DFT results

8-formula-unit SrTiO3 perovskite supercell with 1 Ca substituted for Sr and 1 Hf for Ti, one stress-free quasi-random supercell, space group: P1, pseudocubic axes: a ≤ b ≤ c, single domain, temperature: 0 K, strain: fixed | LDA (remark: the same calculation in r2SCAN+rVV10 missed its lab check; the perovskite cell's tilts and polarity may come from its cation order; a very soft mode makes the permittivity uncertain along one axis; functionals disagree over twofold along one direction; the cell is polar, so this may be a frozen ferroelectric's response; omits the quantum motion that keeps real SrTiO3 non-polar) | lowest principal static dielectric constant 100 | middle eigenvalue of ε_static 179 | static relative permittivity εr (maximum principal value) 750
perovskite modification of KNbO3, (111) thin film under 0% biaxial strain, SG Cm, pseudocubic a ≤ b ≤ c, monodomain at 0 K, strain held fixed | r²SCAN+rVV10 with PBEsol's Born charges and ε∞ (remark: this method missed its lab check; functionals give different space groups; the cell is polar, so this may be a frozen ferroelectric's response) | lowest principal static dielectric constant 27.8 | middle eigenvalue of ε_static 46.0 | static relative permittivity εr (maximum principal value) 55.4
rutile TiO2 with 4 P for Ti and 1 Ti vacancy in 16 formula units, lowest arrangement found, stress-free, space group P1, the ideal rutile cell's axes a ≤ b, single domain at 0 K and fixed strain | r²SCAN+rVV10 with PBEsol's Born charges and ε∞ (remark: this method missed its lab check; the rutile cell can't hold a distortion that may lower it; the cell is polar, so this may be a frozen ferroelectric's response; undoped rutile TiO2 comes out much too soft) | lowest principal static dielectric constant 21.1 | middle eigenvalue of ε_static 35.2 | static relative permittivity εr (maximum principal value) 48.6
anatase TiO2 with 1 S for O in 16 formula units, stress-free, space group P1, the ideal anatase cell's axes a ≤ b, single domain at 0 K and fixed strain | r²SCAN+rVV10 with PBEsol's Born charges and ε∞ (remark: this method missed its lab check; functionals give different space groups; the cell is polar, so this may be a frozen ferroelectric's response) | lowest principal static dielectric constant 29.2 | middle eigenvalue of ε_static 48.6 | static relative permittivity εr (maximum principal value) 75.4
perovskite modification of PbTiO3, (111) thin film under 0% biaxial strain, SG Cm, pseudocubic a ≤ b ≤ c, monodomain at 0 K, strain held fixed | LDA (remark: the same calculation in r2SCAN+rVV10 missed its lab check; the cell is polar, so this may be a frozen ferroelectric's response) | lowest principal static dielectric constant 38.5 | middle eigenvalue of ε_static 393 | static relative permittivity εr (maximum principal value) 530
(001) SrTiO3/CaTiO3 perovskite SL, 3 and 1 cation planes in turn, stress-free, space group Pmc21, pseudocubic axes a ≤ b, single domain at 0 K and fixed strain | LDA (remark: the same calculation in r2SCAN+rVV10 missed its lab check; functionals disagree over twofold along one direction; the cell is polar, so this may be a frozen ferroelectric's response; omits the quantum motion that keeps real SrTiO3 non-polar) | lowest principal static dielectric constant 138 | middle eigenvalue of ε_static 141 | static relative permittivity εr (maximum principal value) 248
Sn-doped SrHfO3 perovskite (2 Sn replacing Hf per 8 f.u.), single quasirandom supercell, lattice fixed at its zero-stress parameters, P21/m phase, a ≤ b ≤ c in pseudocubic notation, single-domain state at 0 K | r²SCAN+rVV10 with PBEsol's Born charges and ε∞ (remark: this method missed its lab check) | lowest principal static dielectric constant 21.2 | middle eigenvalue of ε_static 24.7 | static relative permittivity εr (maximum principal value) 25.0
periodic stack of TiO2 and GeO2 (101) layers sharing one rutile lattice, 3 cation layers alternating with 1, unstressed P21/c phase, parent rutile axes, single-domain state at 0 K, strain held fixed | LDA (remark: the same calculation in r2SCAN+rVV10 missed its lab check; undoped rutile TiO2 comes out much too soft) | lowest principal static dielectric constant 50.9 | middle eigenvalue of ε_static 74.2 | static relative permittivity εr (maximum principal value) 88.9